Calculated properties

We ran PBEsol on K₂SrCd₂Te₄ in C2/m, monoclinic ((010) biaxial strain, ε∥ = -2.4%, ε⊥ = 0) and found that its CBM effective mass is 0.18 m_0.
We ran HSEsol on CsNa₂P in R3̄m, rhombohedral (in the unit cell of CsNa₂As) and found that its CBM effective mass is 0.15 m_0.
When Pb₂MgZn₃S₆ in Pm, monoclinic (in the unit cell of Cd₂MgZn₃S₆) is calculated with GLLB-SC (remark: doubtful), the CBM effective mass is 0.22 m_0.
We ran r2SCAN+rVV10 on C₆H₁₀INO₂ in P1̄, triclinic and found that its CBM effective mass is 3.19 m_0.
We ran LDA on SnS₂ in P2₁/c, monoclinic and found that its CBM effective mass is 0.31 m_0.
We ran HSE06 on Lu₃Cu₃SeS₅ in P31m, trigonal and found that its CBM effective mass is 0.76 m_0.
When Li₂BeSnSe₄ in I4̄, tetragonal (under 1.5 GPa) is calculated with HSE06 (remark: doubtful), the CBM effective mass is 0.34 m_0.
We ran PBEsol on Mg₂SnSiN₄ in I4̄2m, tetragonal (under 4.5 GPa) and found that its CBM effective mass is 0.24 m_0.
When AsTaO₄ in Cmc2₁, orthorhombic is calculated with PBEsol, the CBM effective mass is 2.25 m_0.
We ran LDA+U on Cu2MoO4 in Fd-3m (remark: doubtful) and found that its CBM effective mass is 2.86 m_0.
We ran PBEsol on a two-dimensional crystal of In₃GaTe₄ (uniaxial strain of -0.75% parallel to the shortest primitive vector) (remark: doubtful) and found that its CBM effective mass is 0.18 m_0.
We ran optB86b-vdW on Kr in Fm3̄m, cubic (under 4.5 GPa) and found that its CBM effective mass is 0.36 m_0. Experimentally, Kr (solid, Fm-3m) at ambient pressure has an electron mass of 0.5 m_e (from Wannier series of methyl iodide impurity, impurity absorption spectra).
We ran r2SCAN on SrLaInO₄ in I4mm, tetragonal and found that its CBM effective mass is 0.74 m_0.
We ran PBEsol on A-La₂O₃ (shear strain of +3% between the [11̄00] and [0001] directions) (remark: doubtful) and found that its CBM effective mass is 1.35 m_0.
We ran r2SCAN+D4 on C₅H₅ClIN in P2₁/m, monoclinic (uniaxially strained by -1.5% along [001]) (remark: doubtful) and found that its CBM effective mass is 2.84 m_0.
When C₉H₄IN₃S₂ in P2₁/c, monoclinic is calculated with mTASK, the CBM effective mass is 6.54 m_0.